First-principles data

transition-state theory on rev-vdW-DF2//r²SCAN+rVV10 predicts that bis(dimethylamino)dimethylsilane adsorbed on OH-terminated amorphous SiO$_2$ (4.1 OH nm⁻²) (1.45 nm² cell) (remark: not checked against measurements; one patch of a glass that a learned potential made; the slab has a lower form) has a Arrhenius activation energy of molecular desorption (250 °C) of 1.15 eV, a log10 of the rate constant of molecular desorption in s⁻¹ (150 °C) of 6.5, a log10 of the rate constant of molecular desorption in s⁻¹ (250 °C) of 9.1, a log10 of the rate constant of molecular desorption in s⁻¹ (350 °C) of 10.9 and a log10 of the rate constant of molecular desorption in s⁻¹ (450 °C) of 12.1.